cubic Tm₂MgSe₄ (space group Fd3̄m, cubic) by r2SCAN+rVV10 → E_f -2.0 eV/atom
tetragonal MgRu₂O₆ (space group P4₂/mnm, tetragonal) by r2SCAN+U → G 87 GPa, Young's modulus 228 GPa
La3Ru2Sn3 (space group C2/m), (100) surface by r2SCAN → surface energy 0.6 J/m²
δ-AuSn(202̄1) surface (space group P6₃/mmc, hexagonal) by r2SCAN → surface energy 0.7 J/m²